Computed values

According to r²SCAN+rVV10, a bilayer of ZrSSe (Se-Zr-S from the bottom) on ZrSSe (S-Zr-Se from the bottom) with its upper layer shifted 7/12 of the cell's long diagonal from AbC CaB stacking (upper-case anion and lower-case cation sites, lettered from below, AbC AbC located at 1/3) (remark: not checked against measurements) has a bilayer energy minus that of the AbC AbC stacking sequence of 29.00 meV per unit cell and a spacing of the atomic planes bounding the van der Waals gap of 3.271 Å. At the r²SCAN+rVV10 level, a parallel bilayer of CdCl2 with its upper layer shifted 5/12 of the cell's long diagonal from AbC CaB stacking (upper-case anion and lower-case cation sites, lettered from below, AbC AbC located at 1/3) (remark: not checked against measurements) shows a bilayer energy minus that of the AbC AbC stacking sequence of 7.40 meV per unit cell and a spacing of the atomic planes bounding the van der Waals gap of 3.056 Å. At the rev-vdW-DF2 level, SnSSe (S/Sn/Se, bottom to top) atop monolayer SnS2, AbC CaB stacking (sites labeled bottom to top, uppercase for anions and lowercase for cations, strained to the same lattice parameter) (remark: not checked against measurements; sensitive to the choice of valence shells) shows a bilayer energy minus that of the AbC AbC stacking sequence of 89.92 meV per unit cell and a spacing of the atomic planes bounding the van der Waals gap of 3.665 Å. According to r²SCAN+rVV10, MgBr2 on HfSe2, parallel, at the midpoint between AbC AbC and AbC BcA stacking (sites labeled bottom to top, uppercase for anions and lowercase for cations, strained to the same lattice parameter) (remark: not checked against measurements) has a bilayer energy minus that of the AbC AbC stacking sequence of 15.64 meV per unit cell, a spacing of the atomic planes bounding the van der Waals gap of 3.366 Å and a change in electrostatic potential from the bottom vacuum to the top vacuum of 91.6 mV. At the r²SCAN+rVV10 level, a bilayer of SnSSe (Se-Sn-S from the bottom) on PtSe2 with its upper layer shifted 5/6 of the cell's long diagonal from AbC CaB stacking (sites lettered from the bottom, anions in capitals, strained to a common lattice, AbC AbC is at 1/3) (remark: not checked against measurements) shows a bilayer energy minus that of the AbC AbC stacking sequence of 51.44 meV per unit cell, a spacing of the atomic planes bounding the van der Waals gap of 3.516 Å and a change in electrostatic potential from the bottom vacuum to the top vacuum of -237.8 mV. At the HSE06-D3(BJ) on r²SCAN+rVV10 geometries level, CdCl2 on ZrSe2, parallel, at the midpoint between AbC AbC and AbC BcA stacking (sites labeled bottom to top, uppercase for anions and lowercase for cations, strained to the same lattice parameter) (remark: not checked against measurements; sensitive to the layer spacing, which this method didn't relax) shows a bilayer energy minus that of the AbC AbC stacking sequence of 24.75 meV per unit cell. At the rev-vdW-DF2 level, the AbC BcA-stacked PtSSe/ZrS2 heterobilayer with PtSSe on top, ordered S-Pt-Se from the bottom (sites labeled bottom to top, uppercase for anions and lowercase for cations, strained to the same lattice parameter) (remark: not checked against measurements; sensitive to the choice of valence shells) shows a bilayer energy minus that of the AbC AbC stacking sequence of 36.10 meV per unit cell and a spacing of the atomic planes bounding the van der Waals gap of 2.981 Å. According to optB86b-vdW, an AbC BcA-stacked parallel MgCl2-on-HfS2 heterobilayer (sites labeled bottom to top, uppercase for anions and lowercase for cations, strained to the same lattice parameter) (remark: not checked against measurements) has a bilayer energy minus that of the AbC AbC stacking sequence of 8.64 meV per unit cell, a spacing of the atomic planes bounding the van der Waals gap of 3.126 Å, a change in electrostatic potential from the bottom vacuum to the top vacuum of 62.6 mV, an interlayer shear mode frequency in the rigid-layer approximation of 15.2 cm^-1 and an out-of-plane rigid-layer mode frequency of 38.1 cm^-1.